LaWO3 [Pnma], (111) surface by r²SCAN (remark: may be polar) => surface energy γ 1.31 J m⁻²
Ni9Rh4In3 [P-43m], (221) surface by r²SCAN => surface energy γ 1.77 J m⁻²
Mn4VNb(331) [F-43m, #216] by r²SCAN => surface energy γ 2.28 J m⁻²
V2Sc5MgLiN8(0001) [P3m1, #156] by r²SCAN => surface energy γ 0.53 J m⁻²